Computed values

When β-Ag₂MoO₄(110) deposited on cubic CdTe(110) is calculated with r²SCAN+rVV10 with HSE06 band edges, the valence offset (film less substrate) is -1.03 eV and the conduction offset (film less substrate) is 1.17 eV.